| Compound | Space group | System | Theory | Average DOS within approximately ±0.4 eV of the Fermi level [states/eV per atom] |
|---|---|---|---|---|
| intermetallic Hf<sub>6</sub>CuZn<sub>5</sub> | C2/m | Ga atom occupying a Zn lattice site (site 1 of 3), 1 of 10 replaced | mBEEF | 0.574 |
| HfNiGe2 | P4/nmm | neutral Ge interstitial, 32-atom cell | r2SCAN | 0.546 |